Computed values

Q: What does DFT (r2SCAN) give for orthorhombic Ag₅NiMg₆ [No. 71]?
A: The unscreened intraband plasma energy is 7.13 eV, the smallest principal value of unscreened ħω_p is 6.91 eV, the lowest plasmon excitation energy is 8.82 eV, the plasmonic figure of merit −ε′/ε″ at 633 nm is 0.68, the solar absorptance of an opaque sample is 20 % and the visible light transmission (VLT) through a 10 nm film is 21 %.

Q: What does DFT (r2SCAN) give for hexagonal Ag₃Mg₂Sr [No. 191]?
A: The unscreened intraband plasma energy is 6.35 eV, the smallest principal value of unscreened ħω_p is 5.37 eV, the lowest plasmon excitation energy is 8.60 eV, the plasmonic figure of merit −ε′/ε″ at 633 nm is 3.5, the solar absorptance of an opaque sample is 17 % and the visible light transmission (VLT) through a 10 nm film is 55 %.

Task: estimate the DFT (r2SCAN) result for orthorhombic Al₅Ta₃ [No. 65].
Answer: unscreened intraband plasma energy 4.47 eV, smallest principal value of unscreened ħω_p 4.20 eV, lowest plasmon excitation energy 18.98 eV, plasmonic figure of merit −ε′/ε″ at 633 nm 0.10, solar absorptance of an opaque sample 39 % and visible light transmission (VLT) through a 10 nm film 24 %

Task: estimate the DFT (r2SCAN) result for orthorhombic AlAuMg [No. 62].
Answer: unscreened intraband plasma energy 5.80 eV, smallest principal value of unscreened ħω_p 5.39 eV, lowest plasmon excitation energy 8.77 eV, plasmonic figure of merit −ε′/ε″ at 633 nm 0.91, solar absorptance of an opaque sample 28 % and visible light transmission (VLT) through a 10 nm film 27 %

Task: estimate the DFT (r2SCAN) result for TiNbIrPt [Pmmm].
Answer: unscreened intraband plasma energy 6.59 eV, smallest principal value of unscreened ħω_p 6.16 eV, lowest plasmon excitation energy 8.26 eV, solar absorptance of an opaque sample 37 %, visible light transmission (VLT) through a 10 nm film 15 % and width of the hyperbolic region 0.00 eV

Q: What does DFT (r2SCAN) give for orthorhombic BePd₃ [No. 63]?
A: The unscreened intraband plasma energy is 5.40 eV, the smallest principal value of unscreened ħω_p is 4.67 eV, the lowest plasmon excitation energy is 21.91 eV, the plasmonic figure of merit −ε′/ε″ at 633 nm is 0.38, the solar absorptance of an opaque sample is 35 % and the visible light transmission (VLT) through a 10 nm film is 23 %.

Task: estimate the DFT (r2SCAN) result for LaYRhZn [F-43m].
Answer: unscreened intraband plasma energy 4.71 eV, lowest plasmon excitation energy 11.05 eV, plasmonic figure of merit −ε′/ε″ at 633 nm 0.07, solar absorptance of an opaque sample 42 %, visible light transmission (VLT) through a 10 nm film 38 % and avg. Im ε_inter for λ from 800 to 2500 nm 35

Q: What does DFT (r2SCAN) give for orthorhombic Ga₄PtLa [No. 63]?
A: The unscreened intraband plasma energy is 4.66 eV, the smallest principal value of unscreened ħω_p is 3.68 eV, the lowest plasmon excitation energy is 13.79 eV, the plasmonic figure of merit −ε′/ε″ at 633 nm is 0.27, the solar absorptance of an opaque sample is 35 % and the visible light transmission (VLT) through a 10 nm film is 19 %.